First-principles data

AsCa<sub>2</sub>I (No. 166) was studied in r2SCAN+rVV10, where its magnetization M equals 0.00 μB/atom.

MoSe<sub>4</sub>W (No. 51) was studied in rev-vdW-DF2, where its magnetization M equals 0.00 μB/atom.

Mg<sub>3</sub>N<sub>4</sub>SiSr (No. 84) was studied in r2SCANh, where its magnetization M equals 0.00 μB/atom.

AsGa<sub>3</sub>P<sub>2</sub> (No. 186) was studied in r2SCAN, where its magnetization M equals 0.00 μB/atom.

Within r2SCAN, HHfIr<sub>3</sub> (No. 160) is found to have a magnetization M of 0.00 μB/atom.

Cu<sub>4</sub>MoNi<sub>3</sub>O<sub>8</sub> (No. 166) was studied in r2SCAN (remark: the magnetic order is undecided), where its magnetization M equals 0.38 μB/atom.

Within r2SCAN, InMg<sub>6</sub>NaS<sub>8</sub> (No. 225) is found to have a magnetization M of 0.00 μB/atom.

CrB-type tantalum monoboride was studied in r2SCAN, where its magnetization M equals 0.00 μB/atom.